{"compound": "ordered W₀.₅Mo₀.₅Se₂", "space_group": "P-6m2, #187", "method": "r2SCAN+rVV10", "formation energy per atom [eV atom⁻¹]": -0.68}
{"compound": "ordered Hf₀.₂₅Ti₀.₂₅Zr₀.₅N", "space_group": "Pmm2, #25", "system": "(1+1) SL", "method": "MACE-MPA-0 (machine-learned potential)", "formation energy per atom [eV atom⁻¹]": -1.70}